Computed values

We ran r2SCAN on tetragonal Y5PS4 (I4/m) and found that its elastic constant (C16) is 30.6 GPa.